Computed values

compound; symmetry; functional; result
BiHgO2Br; P21/m; r²SCAN+rVV10; "abs(CQ) for Br 195 MHz; maximum bromine nuclear quadrupole resonance (NQR) frequency 97.7 MHz"
CaCoZn; Cm; DFT (r2SCAN); "elastic constant C11 107 GPa; elastic constant C12 36.4 GPa; elastic constant C13 22.7 GPa; elastic constant C22 128 GPa; elastic constant C23 53.8 GPa; elastic constant C33 97.1 GPa"
C14H14CuIN2O2; Pc; r²SCAN+rVV10 shifted to the HSE06 gap; "refractive index at 589 nm for light polarized along b 1.80; refractive index along the c axis at 589 nm 1.96; refractive index at 589 nm normal to the bc plane 2.08"
Ba2RuIrSi2; P-4m2; r²SCAN+rVV10; "product of resistivity and electron mean free path along the least favourable axis 34.5 ×10⁻¹⁶ Ω m²; spin polarization of the current 53 %"